DFT results

1. molybdenum diffusion along the (10-11)[1-210] symmetric tilt grain boundary in hexagonal close-packed ruthenium: PBEsol (remark: the same calculation in r2SCAN missed its lab check) Q = E_f + Em along [1-210] (E_f = 0 if no defect must form) 4.12 eV, Q = E_f + Em along [10-1-2] (E_f = 0 if no defect must form) 4.84 eV, activation energy in the easiest direction minus the bulk value -1.43 eV, Qgb − Qv + E_seg (minimum over directions, E_seg < 0 for segregation) -1.68 eV
2. bulk diffusion of zirconium in bcc molybdenum: r2SCAN (remark: this method missed its lab check) activation energy for diffusion (including any defect formation energy) 4.34 eV
3. Cl diffusion along the symmetrical [1-10] tilt boundary (Σ = 3, (112) boundary plane) in face-centred cubic Cu: r2SCAN (remark: this method missed its lab check; may depend on the cell's width) Q = E_f + Em along [1-10] (E_f = 0 if no defect must form) 1.03 eV, activation energy in the easiest direction minus the bulk value -0.41 eV, Qgb − Qv + E_seg (minimum over directions, E_seg < 0 for segregation) -1.06 eV
4. Cl transport along the coincidence interface of Mo(110) with TaN(0001) of WC type, N-terminated, 15:14 lattice match, 0.4° rotation, strains of 1.4% and -0.7% in TaN: PBEsol (remark: the same calculation in r2SCAN missed its lab check; an idealized interface) Q = E_f + Em along [-111] (E_f = 0 if no defect must form) 3.64 eV, Q = E_f + Em along [1-12] (E_f = 0 if no defect must form) 2.79 eV, activation energy in the easiest direction minus the bulk value -0.38 eV, Qgb − Qv + E_seg (minimum over directions, E_seg < 0 for segregation) -1.38 eV
5. Be diffusion in bulk fcc Rh: RPBE (remark: the same calculation in r2SCAN missed its lab check) activation energy for diffusion (including any defect formation energy) 2.78 eV
6. F diffusion along the symmetrical [1-10] tilt boundary (Σ = 3, (111) boundary plane) in face-centred cubic Ir: RPBE (remark: the same calculation in r2SCAN missed its lab check) Q = E_f + Em along [1-10] (E_f = 0 if no defect must form) 2.38 eV, Q = E_f + Em along [11-2] (E_f = 0 if no defect must form) 2.38 eV, activation energy in the easiest direction minus the bulk value -0.43 eV, Qgb − Qv + E_seg (minimum over directions, E_seg < 0 for segregation) -0.68 eV
7. F diffusion along the Σ3 (110) twist grain boundary in bcc W: RPBE (remark: the same calculation in r2SCAN missed its lab check) Q = E_f + Em along [1-12] (E_f = 0 if no defect must form) 1.22 eV, Q = E_f + Em along [1-1-1] (E_f = 0 if no defect must form) 1.27 eV, activation energy in the easiest direction minus the bulk value 0.08 eV, Qgb − Qv + E_seg (minimum over directions, E_seg < 0 for segregation) -0.90 eV
8. Si diffusion along the coincidence interface of Mo(001) with TiN(001), matched at 8:9 surface cells, rotated by 45°, TiN strained by -0.7% and -0.7%: PBEsol (remark: the same calculation in r2SCAN missed its lab check; an idealized interface) Q = E_f + Em along [010] (E_f = 0 if no defect must form) 3.58 eV, Q = E_f + Em along [-100] (E_f = 0 if no defect must form) 3.58 eV, activation energy in the easiest direction minus the bulk value -0.50 eV, Qgb − Qv + E_seg (minimum over directions, E_seg < 0 for segregation) -2.26 eV